Li8As2Te (space group Immm) by DFT (r2SCAN) → electron band mass 0.38 m₀
AlThGeSi (space group Cmcm) by PET-OMat, quasi-harmonic to first order (on a structure that the potential relaxed and DFT didn't) → orientationally averaged coefficient of linear thermal expansion α at 300 K from a machine-learned interatomic potential 10.2 ppm/°C, average Grüneisen parameter at 300 K from a machine-learning potential 1.34, linear thermal expansion coefficient along the a axis at 300 K from a machine-learning potential 20.8 ppm/°C, linear thermal expansivity parallel to b at T = 300 K (machine-learned force field) 8.2 ppm/°C, axial thermal expansivity (1/c)(dc/dT) at 300 K from an ML potential 1.5 ppm/°C
Hf₆SbTe (space group C2) by DFT (r2SCAN) → spin polarization of the current (negative for minority spin) 0.0 %, min. plasma freq. over all directions 1.68 eV, largest plasma energy ħω_p along any direction 1.86 eV, electron mean free path–resistivity product λρ_0 37.1 10⁻¹⁶ Ω m², best-axis ρλ product 32.2 10⁻¹⁶ Ω m², resistivity scaling figure of merit ρ_0 × λ (worst axis) 41.5 10⁻¹⁶ Ω m²
Pt₃Ce₃Sb₄ (space group I-43d) by DFT (r2SCAN) → magnetic moment 0.0 μB per atom